Simulation summary

ThTi$_2$O$_6$ in C2/c, +1% uniaxial strain along [010], other dimensions held / r2SCAN / lowest ω$_{opt}$(Γ) (< 0 if imaginary): 70.67 1/cm / average ε$_∞$: 5.230 / directionally averaged long-wavelength refractive index: 2.287
Pb3Se2Te in P-3m1, -0.75% biaxial strain in the (0001) plane / GFN1-xTB (tight binding) / lowest ω$_{opt}$(Γ) (< 0 if imaginary): -54.05 1/cm